AgCu2GaS4 [No. 121], Si_Ga center, 1 in 4 by PET-MAD-S 1.6 (machine-learned potential) => substitution energy E_sub -0.4 eV
Rh5Cu [C2/m], (010) surface, 5.6 Å film by HISS => calculated Eg 0.0 eV